First-principles data

Compound  Symmetry  System  Method  Result
RbBi  P4/mmm  -  vdW-DF-cx  magnetic moment per atom 0.00 μB per atom
AgScSe2  R-3m  temperature: 600, bands: hse06, carriers: electrons, doping: 19  strained cells' levels (r²SCAN, without spin-orbit coupling)  electron deformation potential 1.5 eV
NbO2Br  P4/nmm  -  r²SCAN+rVV10  closest approach in energy of the next band to the lowest conduction band in the vicinity of the CBM 0.32 eV; minimum splitting between the top two valence bands near the VBM 0.87 eV; mean in-plane effective mass of electrons m_e* 0.29 m_e
Rb2CuTaSe4  Fddd  -  r²SCAN+rVV10  ΔH_f -1.11 eV per atom